First-principles data

Q: What does DFT-r2SCAN give for cubic Au4Ca4BiSb3 (space group P-43m, #215)?
A: The DOS within ~0.4 eV of EF is 0.076 states/eV per atom, the highest Γ-point phonon frequency of the simulation cell is 204.3 cm⁻¹ and the E_mix (ref. AuCaBi and AuCaSb, both F-43m) is 1.840 meV/atom.

Q: What does DFT-r2SCAN give for tetragonal In3Sc2Os (space group P4/mmm, #123)?
A: The mean atomic volume is 22.1 Å³ per atom.

Q: What does PET-OMAD-S (machine-learned potential) give for ZnHgSn2P3Sb (space group P1)?
A: The K0 is 60 GPa.

Q: What does DFT-PBEsol give for rhombohedral MnNi2Zn4 (space group R-3m, #166)?
A: The DOS within ~0.2 eV of EF is 0.506 states/eV per atom, the spin polarization ratio near the Fermi energy is -23.43 %, the G_VRH is 41.83 GPa, the Hill-averaged Young's modulus is 110.9 GPa, the elastic stiffness constant C11 is 237.4 GPa and the elastic stiffness constant C12 is 116.3 GPa.

Task: estimate the DFT-r2SCAN result for cubic LaInF6 (space group Fm-3m, #225) (+1% isotropic strain within the (001) plane).
Answer: lowest zone-centre optic mode frequency (negative when imaginary) 37.52 cm⁻¹, average electronic part of the relative permittivity 1.954, n_avg (long-wavelength limit, mean over directions) 1.398 and ne − no 0.000

Task: estimate the DFT-PBEsol result for trigonal Pb3Ga3Ge2SbO14 (space group P321, #150).
Answer: ΔHf -1.65 eV/atom

Q: What does DFT (LDA) give for orthorhombic Ti2HfC3 (space group Immm, #71)?
A: The calculated Eg is 0.00 eV.

Task: estimate the DFT-PBEsol result for rhombohedral ordered HgSe0.5Te0.5 (space group R3m, #160) (+4.5% isotropic strain within the (11-20) plane).
Answer: lowest zone-centre optic mode frequency (negative when imaginary) 20.48 cm⁻¹